According to DFT (r2SCAN), trigonal HgSnSe (P3m1, #156) has a calculated VBM–CBM gap of 0.18 eV.